DFT results

## gas-phase dissociative electron attachment e⁻ + SiMe3(SH) → SiMe3 + SH⁻
PBE0-D3(BJ)//ωB97X-D3(BJ) results
remark: not checked against measurements
thermodynamic energy threshold E_thr at 0 K: 1.75 eV

## MoP (space group P-6m2), free-standing [2-1-10] nanowire (d = 1.58 nm), 44 atoms per unit cell, composition Mo22P22
PBEsol on rescaled r2SCAN geometries results
remark: not checked against measurements
excess energy with respect to bulk at 0 K: 0.599 eV per atom
(E − E_bulk)/A at 0 K (A the nominal surface area): 2.67 J/m²

## the reaction BBB* → B2* + B* on Ru(0001)
rev-vdW-DF2 results
length of the breaking B-B bond at the TS: 2.13 Å
magnitude of the imaginary frequency at the transition state in the rigid-slab approximation: 252 1/cm
net Bader charge of the adsorbate at the transition state: -0.04 e
zero-point vibrational energy correction to the forward reaction barrier: -0.04 eV

## ZnGaInO4 (space group P2/m), Os replacing Ga (Os(Ga)), no cation disorder, net spin moment per supercell 2 μB in charge state +3 and 1 μB in charge state +2
DD-r2SCAN results
remark: the carrier changes its orbital on the way; from an extrapolated curve; such barriers missed their lab check, and real ones can be far lower
classical barrier for electron capture at charge state +3 (configuration-coordinate diagram): 0.56 eV

## Si(100)-(2×1) surface with two H per dimer (one on each atom) versus an amorphous SiO2 surface with 4.1 OH sites per nm², initial uptake of Si2Cl6 after the inhibitor (dimethylamino)trimethylsilane (100 Pa; a layer with a one-molecule gap in each cell wherever it stays), under 10 Pa of precursor
transition-state theory on HSE06-D3(BJ)//r2SCAN+rVV10 (no better than guessing on published processes) results
remark: r2SCAN+rVV10 missed its lab check on sticking probabilities; first steps on ideal surfaces, not a film's selectivity; one patch of a glass that a learned potential made; the limits are for a further step that takes 1 s or no time; the slab has a lower form; this approach missed its lab check on selectivity
lower bound on log10 of the ratio of the uptake rate on H-terminated Si to that on SiO2 at 250 °C: -4.6
upper bound on log10 of the ratio of the uptake rate on H-terminated Si to that on SiO2 at 250 °C: -1.5

## amorphous In-Ga-Zn-O (In:Ga:Zn = 2:1:3), O atom (bonded to 2 In and 2 Zn; 2.38 Å from the defect) at an O vacancy (charge 0; the missing O was bonded to 2 In and 2 Zn; nearest metals Zn at 1.6 Å, In at 1.7 Å, In at 2.4 Å, Zn at 2.4 Å and Zn at 3.7 Å)
LAK on r2SCAN geometries results
remark: such values missed their lab check; a learned potential made the glass
¹⁷O NMR quadrupolar coupling parameter C_Q: 2.39 MHz

## lutetium-doped Ga0.75Sc0.25N, rocksalt phase, doping level 12.5% of cation sites, fully relaxed Ga30Sc12Lu6N48 supercell, one special quasi-random structure
r2SCAN meta-GGA results
remark: not checked against measurements
a-axis length: 4.383 Å

## wurtzite GaN (space group P63mc), interstitial Fe, charge +2, spin 2, about Cs symmetry
HSE06 hybrid DFT results
total iron spin population: 3.42 electrons
total gallium spin population: 0.04 electrons
total nitrogen spin population: 0.54 electrons

## amorphous SiO2 with 4.1 OH/nm², reaction [C4H12NSi]* + Mo(C6H6)2 → [C4H12NSi]Mo(C6H6)* + C6H6 at a full inhibitor layer of bis(dimethylamino)dimethylsilane (bound by SiMe2(NMe2)2 + H* → SiC4H12N* + C2H7N; 2.1 per nm²), 1.45 nm² surface unit cell
rev-vdW-DF2//r2SCAN+rVV10 results
remark: not checked against measurements; a structure isn't fully relaxed; from a constrained structure, not a true saddle; one patch of a glass that a learned potential made; the slab has a lower form
ETS relative to the separated reactants: 1.21 eV

## Sc_Al substitutional defect at the 180° DW on (10-10) in wz-AlN, zigzag wall with the IDB* structure, biaxial strain ⊥ c = +4%, q = 0, wall area 94 Å²/defect
PBEsol on r2SCAN+rVV10 geometries results
remark: not checked against measurements
trapping energy of the defect at the domain wall, positive if attractive: 0.161 eV
energy difference between the two domains (absolute value): 0.000 eV

## F-43m 3C-SiC with P impurities filling 3.7% of the C sites (N_P = 1.8×10²¹ cm⁻³), non-SOC calculation, ordered array of neutral impurities, host at its undoped r2SCAN lattice constants
r2SCAN meta-GGA results
remark: not checked against measurements
EF relative to the CB edge: 0.692 eV

## SiH2I2 adsorbed on bare cubic TaN(100), distorted, coverage 0.65 per nm², intact
r2SCAN+rVV10 results
remark: the thin slab distorts; the surface is metastable, as it has a lower form; at best metastable, as a reacted form is lower in r2SCAN+rVV10
Bader net charge on the adsorbed molecule or its fragments: 0.16 e
ΔΦ_ads: 0.29 eV

## monolayer of MoS2, one impact of a neutral 75 eV Ar atom, incident along the normal, aimed at a point 0.1 Å from the middle of the widest gap between the top atoms, on a line that passes 1.73 Å from S at the top and 1.87 Å from S at the top, slab at 0 K, depths below the host's highest atom, negative above it
r2SCAN molecular dynamics results
remark: one trajectory, not a mean
distance from the projectile to the nearest atom at 22.6 fs: 2.03 Å
distance from the projectile to the nearest atom at 31.3 fs: 1.93 Å
distance from the projectile to the nearest atom at 40.5 fs: 1.93 Å
distance from the projectile to the nearest atom at 53.7 fs: 3.03 Å
distance from the projectile to the nearest atom at 62.1 fs: 4.05 Å

## Co at the Cu(111)/TaN(0001) coincidence interface with N-terminated WC-type TaN, solute replacing the most compressed Cu atom, one per 0.66 nm², 4:3 surface-cell coincidence, 30° rotation, strain on TaN -0.6% and -0.6%
r2SCAN meta-GGA results
remark: not checked against measurements; an idealized interface, with no sites tried inside the TaN
segregation energy from substitutional solution in bulk copper (negative when the solute is bound): -0.04 eV

## S on the Al site at the coincidence interface between Al3Sc(111) and N-terminated TiN(111), 1 solute per 0.87 nm², 1:4 surface unit cell match, twist angle 0°, TiN strain -3.4% and -3.4%
RPBE results
remark: the same calculation in r2SCAN missed its lab check; an idealized interface, with no sites tried inside the TiN; the conductor would break within itself first
Rice-Wang embrittlement energy per solute atom, signed negative for embrittlers and positive for cohesion enhancers, solute ending up on the Al3Sc fracture surface: -1.26 eV

## atomic H adsorbed on bare wurtzite ZnO(10-10), at an adsorbate coverage of 0.75 per square nanometre
r2SCAN+rVV10 results
remark: not checked against measurements; a self-trapped state could be lower; the gap nearly closes, so it's sensitive to the cell and method
ΔE_ads (negative means binding): -2.49 eV
E_ads (vs. ½ H2): -0.15 eV

## vacancy-compensated Sr-doped Pca2₁ ZrO2, Sr on 3.12% of cation sites and vacancies on 1.56% of O sites, epitaxially strained to the (001) plane of the polar phase at -2% biaxial strain, in its own lowest-energy orientation, single Zr31SrO63 SQS
DFT (PBEsol) results
remark: not checked against measurements
calculated energy band gap (counting any defect levels): 3.57 eV

## Nb (space group Im-3m), Sb on Nb's site at the coherent twin boundary on (112), after sliding sideways from the ideal structure
r2SCAN meta-GGA results
remark: not checked against measurements; the reference site may not be converged
segregation energy at the site closest to the fault plane (negative = bound): -0.060 eV

## Al in place of Hf paired with a vacancy of O at the 180° domain wall on (010) in polar orthorhombic (Pca21) HfO2, with the tetragonal pattern reversed and the polar layers in register, which is locally Pbca, charge +1, defect at (0, 0, 0) and (-0.25, -0.25, -0.25) of the non-polar parent's cell, 3-fold O site, one defect per 53 Å² of wall, wall moving with oxygen crossing the cation plane
HSE06 on r2SCAN+rVV10 geometries results
remark: not checked against measurements
activation energy for motion of an equal area of pristine domain wall: 0.930 eV

## an intermediate of the gas-phase ligand exchange MoOCl3 + AlH(CH3)2 → MoH(O)Cl2 + Al(CH3)2Cl, doublet, with both the old and the new bonds
ωB97X-D3(BJ) results
Mo–Cl distance (bond broken in the reaction): 2.44 Å
MBO of the Mo–Cl bond that breaks in the reaction: 0.64
Al–H distance (bond broken in the reaction): 1.76 Å
MBO of the Al–H bond that breaks in the reaction: 0.34
molybdenum–hydrogen distance for the bond that the reaction forms: 1.79 Å
Mayer bond order of the new Mo–H bond made by the reaction: 0.59

## gas-phase dissociative ionization e⁻ + SeCl(OMe) → SeCl + OCH3⁺ (rearranged) + 2 e⁻
r2SCAN-D4//ωB97X-D3(BJ) results
remark: not checked against measurements
thermodynamic energy threshold E_thr at 0 K: 9.61 eV

## supported Fe_3 cluster on bare m-HfO2(-111), not reacted with the substrate
DFT (PBEsol) results
remark: the same calculation in r2SCAN+rVV10 missed its lab check
energy of the heaped or upright form less the flat-lying form: 0.59 eV

## tetragonal (P42/nmc) HfO2:La with La at a cation-site fraction of 6.25% and compensating V_O at an O-site fraction of 1.56%, epitaxially strained to the (001) plane of the polar phase at -2% biaxial strain, in its own lowest-energy orientation, single Hf30La2O63 SQS
DFT-LDA results
remark: the same calculation in r2SCAN+rVV10 missed its lab check; the tetragonal cell is distorted, and is tetragonal only on average
average clamped static dielectric constant: 30.7
static dielectric constant ε33 along the film normal (fixed strain, 4-fold axis along the normal): 23.6
smallest principal component of the clamped static dielectric tensor: 23.5
middle principal static relative permittivity at fixed strain: 27.5
highest principal component of the static clamped-strain permittivity: 40.9

## H-covered AlN(0001), reaction SiH4(g) + H* → SiH3* + H2(g) (exchange with a surface group; the molecule's H atom bonds to the surface group's H atom, and the rest of the molecule stays on the surface) at a surface Al atom, H on three top atoms in four, 1.00 nm² cell
r2SCAN+rVV10 results
ZPE contribution to the surface reaction barrier Ea, referenced to the adsorbed reactant: -0.05 eV
ZPE correction to the apparent activation barrier, measured from the separated reactants: 0.00 eV
ΔZPE_ads before reaction: 0.05 eV
difference in zero-point energy between the separated products and the separated reactants (products minus reactants): -0.08 eV

## scandium-doped wurtzite GaN (41.7% of cation sites), fully relaxed Ga28Sc20N48 supercell, one special quasi-random structure
DFT-LDA results
remark: not checked against measurements
longitudinal acoustic velocity along c (open circuit): 6.77 km/s

## clean W(110) surface, O atom (in ClMoO2; bonded to Mo, and to W of the surface; one of 2 alike) of reacted MoO2Cl2 (split into ClMoO2 (on W) and Cl (on W)), surface concentration Γ = 0.88 nm⁻²
r2SCAN+rVV10 results
remark: other products may be lower
O-Mo bond distance: 1.87 Å
adsorbate–surface O–W bond length: 1.96 Å
vertical position with respect to the top non-H surface atom prior to adsorption: 2.1 Å

## Mo(H2O)N* → MoN* + H2O* on the Mo/N-terminated β-Mo2N(001) surface
harmonic transition-state theory on rev-vdW-DF2 results
remark: this method missed its lab check on barriers
log10 k_fwd (s⁻¹) at 200 °C: 6.7
log10 k_fwd (s⁻¹) at 300 °C: 7.7
log10 k_fwd (s⁻¹) at 400 °C: 8.4
log10 of the reverse reaction rate per site in s⁻¹ at unit coverages and 300 °C: 10.5

## bcc Mo asymmetric Σ27 35.4° (1 -4 1)/(-11 -4 5) grain boundary with interstitial O, stability rank 27 (of 87 sites, from the most stable down) by ML interatomic potential, 0.79 solute atoms per nm² of area
RPBE results
remark: not checked against measurements
E_seg relative to the most stable site in bulk Mo (negative if bound): -1.84 eV

## α-Al2O3, As replacing Al (As(Al)), neutral defects, 1 × 10²⁰ cm⁻³, directionally averaged
HSE06 (partly with r2SCAN force constants) + T-matrix and Boltzmann transport results
remark: the same calculation in r2SCAN missed its lab check
decrease in the lattice contribution to the thermal conductivity at 300 K: 25 %
1/κ_defective − 1/κ_pristine at 300 K: 8.9 m K/kW

## clean Cu(111) surface, C atom (in CH3; bonded to 3 H, and to 3 Cu of the surface) of reacted ZnMe2 (split into CH3Zn (on Cu) and CH3 (on Cu)), surface concentration Γ = 1.14 nm⁻²
r2SCAN ΔSCF on r2SCAN+rVV10 geometries results
remark: its lab check passed, but had no case like this; other products may be lower
C 1s BE (vs. EF, one-point calibration to experiment): 283.59 eV

## Ru2Si (space group Pnma), Ru self-interstitial (Ru(i))
RPBE results
remark: the same calculation in r2SCAN missed its lab check on diffusion in compounds; its lowest form is Ru on Si's site plus Si interstitial
migration energy Em (∥ b): 0.99 eV
b-axis diffusion activation energy, E_f + Em, stoichiometric crystal at 300 °C: 4.29 eV
migration energy along b, referenced to the lowest-energy metastable state on the migration path: 0.33 eV
migration energy Em (∥ c): 0.99 eV
Ea of diffusion along [001], formation energy included, stoichiometric material at 300 °C: 4.29 eV
migration barrier along the c axis relative to the lowest metastable state on the path: 0.33 eV

## the gas-phase dissociative electron attachment e⁻ + SiH2Cl → SiH2 + Cl⁻
CCSD(T)//ωB97X-D3(BJ) results
remark: not checked against measurements
thermodynamic energy threshold E_thr at 0 K: 0.10 eV